When NaLiYb<sub>2</sub>F<sub>8</sub> (space group Cmcm, no. 63) is calculated with hybrid DFT (HSE06), the calculated minimum direct energy gap is 6.67 eV.
We ran hybrid DFT (HSE06) on KRuO<sub>3</sub> (space group R-3, no. 148) and found that its calculated minimum direct energy gap is 2.20 eV.